First-principles data

As measured, NaAlSiO4 (nepheline, P63) has a density of 2.6 g/cm³ (specific gravity of mineral).
Task: estimate the DFT (r2SCAN) result for NaAlSiO4 in P63.
Answer: ρ 2.436 g cm⁻³, mean NN distance 1.748 angstrom, a-axis length 5.037 angstrom, c 8.817 angstrom and avg. NN distance at the Na site (9 neighbors) 2.824 angstrom

Task: estimate the DFT (PBE) result for ScGe₂TaS₆ in Fm3̄m.
Answer: ρ 4.085 g cm⁻³, mean NN distance 2.608 angstrom, a-axis length 9.712 angstrom and avg. NN distance at the Ge site (12 neighbors) 3.434 angstrom

Q: What does DFT (PBEsol) give for SnMgO₃ in I4/mcm?
A: The ρ is 5.352 g cm⁻³, the mean NN distance is 2.076 angstrom, the a-axis length is 5.496 angstrom, the c is 7.849 angstrom and the avg. NN distance at the Sn site (6 neighbors) is 2.030 angstrom.

Task: estimate the PBE+D3(BJ) result for Al₂SeS in P3̄m1.
Answer: ρ 2.984 g cm⁻³, mean NN distance 2.382 angstrom, a-axis length 3.637 angstrom, c 16.03 angstrom and avg. NN distance at the Al site (4 neighbors) 2.429 angstrom

Q: What does DFT (PBEsol) give for GeBiSbSe₄ in I4̄m2?
A: The ρ is 6.489 g cm⁻³, the mean NN distance is 2.798 angstrom, the a-axis length is 5.712 angstrom, the c is 11.28 angstrom and the avg. 1NN shell distance (Se site) is 2.847 angstrom.

Measurements on Pd (Fm-3m) find a density of 12.02 g/cm³ (cubic, 293 K) and a = 3.89 Å (fcc).
Task: estimate the DFT (PBE) result for fcc Pd.
Answer: ρ 11.54 g cm⁻³, mean NN distance 2.788 angstrom, a-axis length 3.943 angstrom and avg. NN distance at the Pd site (12 neighbors) 2.788 angstrom

Task: estimate the DFT (PBEsol) result for GaIn₂N₂Sb in P3m1.
Answer: ρ 6.748 g cm⁻³, mean NN distance 2.168 angstrom, a-axis length 3.296 angstrom, c 11.75 angstrom and avg. NN distance at the N site (4 neighbors) 2.052 angstrom

Q: What does DFT (PBEsol) give for Zn₂SSe in P4̄m2?
A: The ρ is 4.850 g cm⁻³, the mean NN distance is 2.357 angstrom, the a-axis length is 3.883 angstrom, the c is 5.490 angstrom and the minimum distance from Zn to any other atom is 2.336 angstrom.

Task: estimate the DFT (PBE) result for SnPbO₂Se in P4/mmm.
Answer: ρ 7.655 g cm⁻³, mean NN distance 2.388 angstrom, a-axis length 4.183 angstrom, c 5.415 angstrom and avg. NN distance at the Sn site (4 neighbors) 2.092 angstrom

Task: estimate the DFT (PBE) result for Fe₆TiSi₆ in Cmmm (remark: doubtful).
Answer: ρ 5.791 g cm⁻³, mean NN distance 2.417 angstrom, a-axis length 4.857 angstrom, b 8.415 angstrom, c 7.738 angstrom and avg. NN distance at the Ti site (20 neighbors) 2.968 angstrom

Task: estimate the DFT (PBE) result for Cu₃Co in Pmmm.
Answer: ρ 8.887 g cm⁻³, mean NN distance 2.494 angstrom, a-axis length 2.494 angstrom, b 3.658 angstrom, c 5.112 angstrom and avg. NN distance at the Co site (12 neighbors) 2.540 angstrom

Task: estimate the DFT (PBEsol) result for In₃BP₄ in R3m.
Answer: ρ 4.543 g cm⁻³, mean NN distance 2.329 angstrom, a-axis length 3.933 angstrom, c 39.21 angstrom and avg. NN distance at the B site (4 neighbors) 2.240 angstrom

Q: What does DFT (PBE) give for Sn₅STe₄ in I4/mmm?
A: The ρ is 6.007 g cm⁻³, the mean NN distance is 3.066 angstrom, the a-axis length is 4.466 angstrom, the c is 31.49 angstrom and the avg. NN distance at the Sn site (6 neighbors) is 3.159 angstrom.

Q: What does DFT-LDA give for NiMnS₂ in P4/mmm?
A: The ρ is 5.642 g cm⁻³ and the mean NN distance is 2.350 angstrom.

Experiment gives unstrained PbS (cubic, Fm-3m) a density of 7.5 g/cm³.
Task: estimate the DFT (PBE) result for galena (PbS) in Fm3̄m (+1% biaxial strain in the (001) plane).
Answer: ρ 7.200 g cm⁻³, mean NN distance 2.996 angstrom, minimum first-shell distance around S 2.996 angstrom, longest S bond length in the first coordination shell 3.034 angstrom and strain perpendicular to the (001) plane -0.262 %

Q: What does DFT (PBE) give for CdSn₂SeTe₂ in P2₁/m?
A: The ρ is 6.345 g cm⁻³, the mean NN distance is 3.036 angstrom, the a-axis length is 7.595 angstrom, the b is 4.398 angstrom, the c is 10.72 angstrom and the β (conventional cell) is 90.07 deg.

Task: estimate the DFT (PBE) result for ScBN₂ in C2/m.
Answer: ρ 3.668 g cm⁻³, mean NN distance 1.746 angstrom, a-axis length 13.68 angstrom, b 2.775 angstrom, c 6.003 angstrom and β (conventional cell) 92.82 deg

Task: estimate the DFT (PBE) result for CdMn in Pm3̄m (remark: doubtful).
Answer: ρ 7.833 g cm⁻³

Q: What does DFT (PBEsol) give for Be3Mg in P-6m2?
A: The ρ is 1.855 g cm⁻³, the mean NN distance is 2.342 angstrom, the a-axis length is 2.615 angstrom, the c is 7.759 angstrom and the avg. NN distance at the Mg site (12 neighbors) is 2.646 angstrom.

Task: estimate the DFT (PBE) result for AgPd₆Fe in P4/mmm.
Answer: ρ 10.87 g cm⁻³, mean NN distance 2.740 angstrom, a-axis length 3.957 angstrom, c 7.829 angstrom and avg. NN distance at the Ag site (12 neighbors) 2.830 angstrom

Task: estimate the DFT (PBEsol) result for PbMgPAs in R3m.
Answer: ρ 5.076 g cm⁻³, mean NN distance 2.582 angstrom, a-axis length 4.306 angstrom, c 20.63 angstrom and avg. NN distance at the Pb site (4 neighbors) 2.696 angstrom

Q: What does DFT (PBEsol) give for SrHgBr3 in R3c?
A: The ρ is 5.110 g cm⁻³, the mean NN distance is 2.992 angstrom, the a-axis length is 7.477 angstrom, the c is 21.26 angstrom and the avg. NN distance at the Br site (4 neighbors) is 3.040 angstrom.

Q: What does DFT (PBEsol) give for SnAg₂Au in P6̄m2?
A: The ρ is 10.46 g cm⁻³, the mean NN distance is 2.775 angstrom, the a-axis length is 4.183 angstrom, the c is 5.568 angstrom and the avg. NN distance at the Ag site (8 neighbors) is 2.786 angstrom.

Q: What does DFT (PBEsol) give for Pb₆S₅Te in P3m1?
A: The ρ is 6.389 g cm⁻³, the mean NN distance is 2.903 angstrom, the a-axis length is 5.079 angstrom, the c is 17.82 angstrom and the avg. NN distance at the Pb site (4 neighbors) is 2.926 angstrom.

In the lab, CsI (Pm-3m) shows a density of 4.51 g/cm³ (cubic, 298 K) and a = 4.562 Å (CsCl structure, x-ray diffraction).
Q: What does DFT (PBE) give for CsCl-type CsI in Pm-3m?
A: The ρ is 4.234 g cm⁻³, the mean NN distance is 4.045 angstrom, the a-axis length is 4.671 angstrom and the avg. NN distance at the Cs site (8 neighbors) is 4.045 angstrom.

Q: What does DFT (PBEsol) give for Ge₆S₅Se in P3̄m1?
A: The ρ is 4.812 g cm⁻³, the mean NN distance is 2.681 angstrom, the a-axis length is 3.801 angstrom, the c is 18.62 angstrom and the avg. NN distance at the Ge site (6 neighbors) is 2.688 angstrom.

Experiment gives VC (Fm-3m) a density of 5.71 g/cm³ (cubic, theoretical density) and a = 4.169 Å (NaCl type, stoichiometric composition).
Task: estimate the DFT (PBE) result for rock-salt VC in Fm3̄m.
Answer: ρ 5.832 g cm⁻³, mean NN distance 2.077 angstrom, a-axis length 4.154 angstrom and avg. NN distance at the V site (6 neighbors) 2.077 angstrom

Task: estimate the DFT (PBEsol) result for Si₃TiO₈ in P4̄3m.
Answer: ρ 4.371 g cm⁻³, mean NN distance 1.877 angstrom, a-axis length 4.623 angstrom and avg. NN distance at the Si site (8 neighbors) 1.993 angstrom

Experiment gives HgZr3 (Pm-3n) a = 5.558 Å (β-W type).
Q: What does DFT (PBEsol) give for Cr3Si-type HgZr₃?
A: The ρ is 9.347 g cm⁻³, the mean NN distance is 2.843 angstrom, the a-axis length is 5.523 angstrom and the avg. NN distance at the Hg site (12 neighbors) is 3.088 angstrom.

Q: What does DFT (PBE) give for NaLaVO4 in I4mm (spins alternating (110) planes)?
A: The ρ is 5.126 g cm⁻³ and the mean NN distance is 2.054 angstrom.

Q: What does DFT (PBE) give for GaInB₂N₄ in P3m1?
A: The ρ is 5.611 g cm⁻³, the mean NN distance is 1.688 angstrom, the a-axis length is 2.984 angstrom, the c is 10.06 angstrom and the avg. NN distance at the B site (4 neighbors) is 1.724 angstrom.

Task: estimate the DFT (PBEsol) result for GeSi2 in I4/mmm.
Answer: ρ 4.490 g cm⁻³, mean NN distance 2.657 angstrom, a-axis length 3.252 angstrom, c 9.009 angstrom and avg. NN distance at the Ge site (14 neighbors) 2.959 angstrom